Calculated properties

BaTcO₃ (210) (Pm3̄m, cubic) by DFT-r2SCAN → γ_surf 1.6 J/m2
Ga2SbAs (I-42d), (211) surface by r2SCAN+rVV10 → γ_surf 0.8 J/m2
MgNiPd2 (P4/mmm), (100) surface by DFT-r2SCAN → γ_surf 1.5 J/m2
V6InSn (Pm-3), (210) surface by DFT-PBEsol → γ_surf 2.1 J/m2
Rb2ScInF6 (Fm-3m), (111) surface by DFT-r2SCAN (remark: perhaps lowered by a distortion) → γ_surf 0.3 J/m2
Ti₃BO (100) (Pnma, orthorhombic) by DFT-PBEsol → γ_surf 2.6 J/m2
Ti₃Co₃GaGe₂ (101̄1) (P6̄2m, hexagonal) by DFT-r2SCAN → γ_surf 2.1 J/m2
NiPd₂ (103) (I4/mmm, tetragonal) by DFT-r2SCAN → γ_surf 1.6 J/m2
CdZn₂TeSe₂ (110) (Cmc2₁, orthorhombic) by r2SCAN+rVV10 → γ_surf 0.4 J/m2
Zn₂CrN₃ (001) (Cmc2₁, orthorhombic) by DFT-r2SCAN → γ_surf 1.2 J/m2
NiGa (0001) (P6/mmm, hexagonal), spin polarization neglected by DFT-r2SCAN → γ_surf 1.5 J/m2
CuS2 (C2/m), (100) surface by DFT-r2SCAN → γ_surf 0.2 J/m2
Cr₂Mn₃H₅ (010) (C2/m, monoclinic) by DFT-r2SCAN → γ_surf 1.4 J/m2
LiAgSn2F10·2H2O (P1), (1-10) surface by DFT-r2SCAN → γ_surf 0.2 J/m2
Zr₅Pt₃C (112̄1) (P6₃/mcm, hexagonal) by DFT-r2SCAN → γ_surf 1.9 J/m2
MnFePd₂ (101) (P4/mmm, tetragonal) by DFT-r2SCAN → γ_surf 1.8 J/m2